| Formula | Symmetry | Functional | Remark | Result |
|---|---|---|---|---|
| C14H12BrN5O2 | P-1, triclinic | DFT-HSE06 | - | calculated smallest direct band-gap energy Eg,dir 2.99 eV; calculated SOC-corrected band gap 2.99 eV |
| MgSbO2Cl | P21/m, monoclinic | DFT-HSE06 | - | calculated smallest direct band-gap energy Eg,dir 4.76 eV; calculated SOC-corrected band gap 4.28 eV; calculated minimum direct band gap with spin-orbit coupling 4.73 eV |
| AuGaSe2 | P42/m, tetragonal | DFT-HSE06 | - | calculated smallest direct band-gap energy Eg,dir 3.44 eV; calculated SOC-corrected band gap 2.72 eV; calculated minimum direct band gap with spin-orbit coupling 3.34 eV |
| Cs2KPdF6 | I4/mmm, tetragonal | DFT-r2SCAN | - | calculated smallest direct band-gap energy Eg,dir 1.16 eV |
| KAlP2O7 | P21/c, monoclinic | DFT-r2SCAN | - | calculated smallest direct band-gap energy Eg,dir 6.26 eV |
| NaPbSI | R3m | r2SCAN+rVV10 | - | calculated smallest direct band-gap energy Eg,dir 2.74 eV; calculated SOC-corrected band gap 2.03 eV |
| KDySiSe4 | P21, monoclinic | DFT-HSE06 | 4f levels left out | calculated smallest direct band-gap energy Eg,dir 3.18 eV |
| NiGe(BO3)2 | R-3, rhombohedral | DFT-HSE06 | - | calculated smallest direct band-gap energy Eg,dir 5.84 eV |
| WOTe7Cl5 | Pcca, orthorhombic | DFT-HSE06 | - | calculated smallest direct band-gap energy Eg,dir 1.39 eV |
| C32H22Cl2N2O4Pd | P-1, triclinic | r2SCAN+rVV10 | - | calculated smallest direct band-gap energy Eg,dir 1.97 eV |
| Ag3PaCl8 | C222, orthorhombic | DFT-HSE06 | - | calculated smallest direct band-gap energy Eg,dir 2.68 eV; calculated SOC-corrected band gap 2.43 eV; calculated minimum direct band gap with spin-orbit coupling 2.43 eV |
| CuC5NH5Cl3 | P-1 | DFT-HSE06 | - | calculated smallest direct band-gap energy Eg,dir 2.71 eV |
| Ba5Gd8Co4O21 | I4/m | DFT-HSE06 | - | calculated smallest direct band-gap energy Eg,dir 3.74 eV |
| Rb2TaTe3 | P-1, triclinic | DFT-HSE06 | - | calculated smallest direct band-gap energy Eg,dir 1.84 eV; calculated SOC-corrected band gap 1.76 eV; calculated minimum direct band gap with spin-orbit coupling 1.80 eV |
| C17H14FIO2S | P-1, triclinic | DFT-HSE06 | - | calculated smallest direct band-gap energy Eg,dir 3.51 eV; calculated SOC-corrected band gap 3.49 eV; calculated minimum direct band gap with spin-orbit coupling 3.49 eV |
| CsHgBr | Fmmm | DFT-HSE06 | - | calculated smallest direct band-gap energy Eg,dir 2.33 eV; calculated SOC-corrected band gap 1.05 eV; calculated minimum direct band gap with spin-orbit coupling 2.28 eV |